First-principles data

According to transition-state theory on rev-vdW-DF2//r²SCAN+rVV10, the reaction RuCpEt(CO)2 → Ru(C5H5)Et(CO)* + CO* (RuCpEt(CO)2 = dicarbonyl(cyclopentadienyl)(ethyl)ruthenium) at a full inhibitor layer of acetylacetone (enol) (bound by Hacac → C5H7O2* + ½ H2; 2.5 per nm²), less one molecule per cell, on bare Ru(0001) (1.57 nm² cell, gas at 10 Pa) (remark: not checked against measurements; from a constrained structure, not a true saddle; the top may be a constrained point on the way into the layer; with estimated vibrations) has a log10 k_fwd (k_fwd in s⁻¹, adsorbed reactant) at 250 °C of 4.7.
According to transition-state theory on optB88-vdW//r²SCAN+rVV10, the reaction Ru(EtCp)2 → Ru(EtCp)* + EtCp* (Ru(EtCp)2 = bis(ethylcyclopentadienyl)ruthenium) at a full inhibitor layer of aniline (bound by aniline + OH* → C6H6N* + H2O; 4.9 per nm²) on (0001)-oriented wurtzite ZnO with a hydroxyl-terminated surface carrying 5.6 bridged OH groups/nm² (surface cell area 1.44 nm², p = 10 Pa) (remark: not checked against measurements; from a constrained structure, not a true saddle; the polar slab has an unscreened field; with estimated vibrations) has a log10 k_fwd (k_fwd in s⁻¹, adsorbed reactant) at 250 °C of -78.9.
According to transition-state theory on optB88-vdW//r²SCAN+rVV10, the reaction [C3H7O]* + HfCp(NMe2)3 → NMe2* + [C3H7O]Hf(C5H5)(NMe2)2 (HfCp(NMe2)3 = (cyclopentadienyl)tris(dimethylamido)hafnium) at a full inhibitor layer of isopropanol (bound by iPrOH → C3H7O* + ½ H2; 3.4 per nm²) on bare Cu(111) (1.48 nm² cell, gas at 10 Pa) (remark: not checked against measurements; an unconfirmed saddle; with estimated vibrations) has a log10 k_fwd (k_fwd in s⁻¹, adsorbed reactant) at 250 °C of -4.0.
At the transition-state theory on rev-vdW-DF2//r²SCAN+rVV10 level, the reaction MoCl5 → MoCl4* + Cl* at a full inhibitor layer of octylphosphonic acid (bound by OctPO3H2 → OctPO3H2*; 4.5 per nm²) on amorphous Al2O3 with 7.2×10¹⁴ OH/cm² (surface cell area 1.11 nm², p = 10 Pa) (remark: not checked against measurements; from a constrained structure, not a true saddle; one patch of a glass that a learned potential made; the reference layer relaxed to a lower form; the slab has a lower form; with estimated vibrations) shows a log10 k_fwd (k_fwd in s⁻¹, adsorbed reactant) at 400 °C of -27.1.
According to transition-state theory on optB88-vdW//r²SCAN+rVV10, the reaction O-H* + Ru(EtCp)(dmpd) → O-Ru(EtCp)* + Hdmpd (Ru(EtCp)(dmpd) = (2,4-dimethylpentadienyl)(ethylcyclopentadienyl)ruthenium) at a full inhibitor layer of butylphosphonic acid (bound by BuPO3H2 + OH* → PC4H10O3* + H2O; 0.7 per nm²) on methylated amorphous SiO2 (a model of SiOCH), with 2.8 Si-CH3 and 1.4 OH per nm² (1.45 nm² cell, gas at 10 Pa) (remark: not checked against measurements; from a constrained structure, not a true saddle; one patch of a glass that a learned potential made; the slab may have a lower form; the top may be a constrained point on the way into the layer; with estimated vibrations) has a log10 k_fwd (k_fwd in s⁻¹, adsorbed reactant) at 250 °C of -6.0.
According to transition-state theory on optB88-vdW//r²SCAN+rVV10, the reaction O-H* + Ru(tmm)(CO)3 → O-Ru(CO)3(tmm·H)* (Ru(tmm)(CO)3 = tricarbonyl(trimethylenemethane)ruthenium) at a full inhibitor layer of (dimethylamino)trimethylsilane (bound by SiMe3(NMe2) + H* → SiC3H9* + C2H7N; 3.4 per nm²), less one molecule per cell, on Si(100)-(2×1), with one OH and one H on each dimer, and every OH on the same side of the row (1.18 nm² cell, gas at 10 Pa) (remark: not checked against measurements; with estimated vibrations) has a log10 k_fwd (k_fwd in s⁻¹, adsorbed reactant) at 250 °C of -2.5.
According to transition-state theory on optB88-vdW//r²SCAN+rVV10, the reaction MoOF3* + H2 → MoHF3(OH)* on amorphous Ta2O5 with 4.7 OH per nm², carrying the product of O-H* + MoOF4 → O-MoOF3* + HF (1.27 nm² cell, gas at 10 Pa) (remark: not checked against measurements; one patch of a glass that a learned potential made; the precursor's own reaction is doubtful; the slab has a lower form; with estimated vibrations) has a log10 k_fwd (k_fwd in s⁻¹, adsorbed reactant) at 250 °C of -11.2.
At the transition-state theory on rev-vdW-DF2//r²SCAN+rVV10 level, the reaction [C2H5S]* + Ru(EtCp)2 → EtCp* + [C2H5S]Ru(EtCp) (Ru(EtCp)2 = bis(ethylcyclopentadienyl)ruthenium) at a full inhibitor layer of diethyl disulfide (bound by Et2S2 → 2 C2H5S*; 2.8 per nm²) on pristine TiN(100) (surface cell area 1.78 nm², p = 10 Pa) (remark: not checked against measurements; from a constrained structure, not a true saddle; its electronic state is in doubt; with estimated vibrations) shows a log10 k_fwd (k_fwd in s⁻¹, adsorbed reactant) at 250 °C of -36.8.
At the transition-state theory on rev-vdW-DF2//r²SCAN+rVV10 level, the reaction Ru(tmm)(CO)3 → Ru(tmm)(CO)2* + CO (Ru(tmm)(CO)3 = tricarbonyl(trimethylenemethane)ruthenium) at a full inhibitor layer of butylphosphonic acid (bound by BuPO3H2 + OH* → PC4H10O3* + H2O; 3.8 per nm²) on disordered RuO2/Ru(0001) with 3.8 OH nm⁻², a stand-in for ruthenium's native oxide (surface cell area 1.57 nm², p = 10 Pa) (remark: not checked against measurements; from a constrained structure, not a true saddle; its electronic state is in doubt; one patch of a glass that a learned potential made; with estimated vibrations) shows a log10 k_fwd (k_fwd in s⁻¹, adsorbed reactant) at 250 °C of -29.9.
According to transition-state theory on HSE06-D3(BJ)//r²SCAN+rVV10, the reaction O-H* + RuO4 → O-RuO3(OH)* on Si0.5Ge0.5(100) terminated with OH on the Si atom and H on the Ge atom of every dimer, on alternate sides of the row (surface cell area 1.22 nm², p = 10 Pa) (remark: r2SCAN+rVV10 missed its lab check on sticking probabilities; a lower path may exist; a lower, reacted state exists; an electron probably moves on adsorption; one random arrangement of the alloy; with estimated vibrations) has a log10 k_fwd (k_fwd in s⁻¹, adsorbed reactant) at 250 °C of 9.6.
At the transition-state theory on ωB97M-V//r²SCAN+rVV10 level, the reaction O-H* + MoO2Cl2 → O-MoO2Cl* + HCl at a full inhibitor layer of butanethiol (bound by BuSH + OH* → C4H9S* + H2O; 3.8 per nm²) on hydroxylated monoclinic HfO2(-111), with 2.3 terminal OH and 2.3 bridging OH per nm² (1.31 nm² cell, gas at 10 Pa) (remark: not checked against measurements; from a constrained structure, not a true saddle; the inhibitors move aside, over an unknown barrier; the products lie above the transition state; with estimated vibrations) shows a log10 k_fwd (k_fwd in s⁻¹, adsorbed reactant) at 400 °C of 1.6.
According to transition-state theory on rev-vdW-DF2//r²SCAN+rVV10, the reaction [C2H3O2]* + Ta(NMe2)5 → NMe2* + [C2H3O2]Ta(NMe2)4* (Ta(NMe2)5 = pentakis(dimethylamido)tantalum) at a full inhibitor layer of acetic acid (bound by AcOH → C2H3O2* + ½ H2; 5.2 per nm²), less one molecule per cell, on clean c-TaN(100), distorted (surface cell area 1.54 nm², p = 10 Pa) (remark: not checked against measurements; from a constrained structure, not a true saddle; its electronic state is in doubt; the ideal slab's distortion is peculiar to this cell; with estimated vibrations) has a log10 k_fwd (k_fwd in s⁻¹, adsorbed reactant) at 250 °C of -20.5.
According to transition-state theory on optB88-vdW//r²SCAN+rVV10, the reaction Hf(OtBu)4 → Hf(OtBu)3* + OtBu* (with one of the surface's OH pulled off it and onto the Hf in the product's settled form; Hf(OtBu)4 = tetrakis(tert-butoxo)hafnium) on amorphous InGaZnO4 with 6.9×10¹⁴ OH/cm² (surface cell area 2.33 nm², p = 10 Pa) (remark: r2SCAN+rVV10 missed its lab check on sticking probabilities; a lower path may exist; includes a rearrangement of the surface; one patch of a glass that a learned potential made; the adsorbed molecule has a nearly broken bond; the slab has a lower form; with estimated vibrations) has a log10 k_fwd (k_fwd in s⁻¹, adsorbed reactant) at 250 °C of -3.1.
At the transition-state theory on optB88-vdW//r²SCAN+rVV10 level, the reaction MoO2(acac)* + H2 → (MoO2(acac)·H2)* (with its H-H bond parted) on amorphous TiO2 (4.1 OH per nm²) after chemisorption of MoO2(acac)2 as O-MoO2(acac)* at O-H* sites with release of acetylacetone (Hacac) (surface cell area 1.46 nm², p = 10 Pa) (remark: not checked against measurements; one patch of a glass that a learned potential made; the precursor's own reaction is doubtful; with estimated vibrations) shows a log10 k_fwd (k_fwd in s⁻¹, adsorbed reactant) at 250 °C of -7.3.
According to transition-state theory on optB88-vdW//r²SCAN+rVV10, the reaction MoO2Cl2 → MoO2Cl* + Cl* at a full inhibitor layer of butylphosphonic acid (bound by BuPO3H2 → PC4H10O3* + H*; 2.8 per nm²) on wurtzite CoO(0001) with 5.7 bridging OH per nm² (a model of cobalt's native oxide) (1.40 nm² cell, gas at 10 Pa) (remark: not checked against measurements; this method nearly closes the oxide's gap; with estimated vibrations) has a log10 k_fwd (k_fwd in s⁻¹, adsorbed reactant) at 400 °C of 4.6.
At the transition-state theory on optB88-vdW//r²SCAN+rVV10 level, the reaction [C8H18O3P]H* + MoCl5 → [C8H18O3P]MoCl4* + HCl at a full inhibitor layer of octylphosphonic acid (bound by OctPO3H2 → PC8H18O3* + ½ H2; 5.4 per nm²) on bare W(110) (1.48 nm² cell, gas at 10 Pa) (remark: not checked against measurements; each molecule is taken to wait as the bound ion; from a constrained structure, not a true saddle; the adsorbed precursor is ionized, so this holds only at about one per cell; with estimated vibrations) shows a log10 k_fwd (k_fwd in s⁻¹, adsorbed reactant) at 400 °C of -15.5.
According to transition-state theory on rev-vdW-DF2//r²SCAN+rVV10, the reaction N-H* + Hf(NMe2)4 → N-Hf(NMe2)3* + HNMe2 (Hf(NMe2)4 = tetrakis(dimethylamido)hafnium) at a full inhibitor layer of (dimethylamino)trimethylsilane (bound by SiMe3(NMe2) + H* → SiC3H9* + C2H7N; 2.5 per nm²), less one molecule per cell, on amorphous Si2N2O surface model with NH2, OH and NH groups at respective areal densities of 1.7, 3.4 and 3.4 nm⁻² (surface cell area 1.18 nm², p = 10 Pa) (remark: not checked against measurements; its edge-sharing tetrahedra may be unusually reactive; one patch of a glass that a learned potential made; the slab has a lower form; with estimated vibrations) has a log10 k_fwd (k_fwd in s⁻¹, adsorbed reactant) at 250 °C of -9.2.
According to transition-state theory on optB88-vdW//r²SCAN+rVV10, the reaction O-[C3H9Si]* + Ru(EtCp)2 → O-Ru(EtCp)* + [C3H9Si]EtCp (Ru(EtCp)2 = bis(ethylcyclopentadienyl)ruthenium) at a full inhibitor layer of (dimethylamino)trimethylsilane (bound by SiMe3(NMe2) + H* → SiC3H9* + C2H7N; 2.7 per nm²), less one molecule per cell, on amorphous MoO3 with 4.1 OH per nm² (a model of molybdenum's native oxide) (1.46 nm² cell, gas at 10 Pa) (remark: not checked against measurements; a lower path may exist; a structure isn't fully relaxed; from a constrained structure, not a true saddle; its electronic state is in doubt; one patch of a glass that a learned potential made; with estimated vibrations) has a log10 k_fwd (k_fwd in s⁻¹, adsorbed reactant) at 250 °C of -43.4.
According to transition-state theory on HSE06-D3(BJ)//r²SCAN+rVV10, the reaction [C6H12BO2]* + Ru(tmm)(CO)3 → [C6H12BO2]Ru(tmm)(CO)2* + CO (Ru(tmm)(CO)3 = tricarbonyl(trimethylenemethane)ruthenium) at a full inhibitor layer of pinacolborane (bound by HBpin + H* → BC6H12O2* + H2; 1.7 per nm²), less one molecule per cell, on a-Si3N4 with 4.3 NH2/nm² and 4.3 NH/nm² (surface cell area 1.16 nm², p = 10 Pa) (remark: not checked against measurements; its edge-sharing tetrahedra may be unusually reactive; one patch of a glass that a learned potential made; the slab has a lower form; with estimated vibrations) has a log10 k_fwd (k_fwd in s⁻¹, adsorbed reactant) at 250 °C of -6.8.
According to transition-state theory on rev-vdW-DF2//r²SCAN+rVV10, the reaction Ru(tmm)(CO)3 → Ru(tmm)(CO)2* + CO (Ru(tmm)(CO)3 = tricarbonyl(trimethylenemethane)ruthenium) at a full inhibitor layer of ethanol (bound by EtOH + OH* → C2H5O* + H2O; 4.5 per nm²) on monoclinic ZrO2(-111), hydroxylated (4.5 bridging OH per nm²) (surface cell area 1.33 nm², p = 10 Pa) (remark: not checked against measurements; a higher saddle may lie on the way; from a constrained structure, not a true saddle; the constraint may raise the top; with estimated vibrations) has a log10 k_fwd (k_fwd in s⁻¹, adsorbed reactant) at 250 °C of -20.8.
According to transition-state theory on optB88-vdW//r²SCAN+rVV10, the reaction O-[C3H9Si]* + Hf(NMe2)4 → O-Hf(NMe2)3* + [C3H9Si]NMe2 (Hf(NMe2)4 = tetrakis(dimethylamido)hafnium) at a full inhibitor layer of (dimethylamino)trimethylsilane (bound by SiMe3(NMe2) + H* → SiC3H9* + C2H7N; 2.3 per nm²), less one molecule per cell, on hydroxylated rutile SnO2(110), with 4.7 terminal OH and 4.7 bridging OH per nm² (1.29 nm² cell, gas at 10 Pa) (remark: not checked against measurements; from a constrained structure, not a true saddle; other bonds change too; sensitive to the slab's thickness; with estimated vibrations) has a log10 k_fwd (k_fwd in s⁻¹, adsorbed reactant) at 250 °C of -19.5.
At the transition-state theory on optB88-vdW//r²SCAN+rVV10 level, the reaction [C3H9O3Si]* + Ru(tmm)(CO)3 → [C3H9O3Si]Ru(tmm)(CO)2* + CO (Ru(tmm)(CO)3 = tricarbonyl(trimethylenemethane)ruthenium) at a full inhibitor layer of trimethoxy(propyl)silane (bound by Si(nPr)(OMe)3 → SiC6H15O3* + ½ H2; 1.4 per nm²) on bare cobalt(0001) (surface cell area 1.47 nm², p = 10 Pa) (remark: not checked against measurements; an upper limit; from a constrained structure, not a true saddle; the true top may be higher; with estimated vibrations) shows a log10 k_fwd (k_fwd in s⁻¹, adsorbed reactant) at 250 °C of -9.2.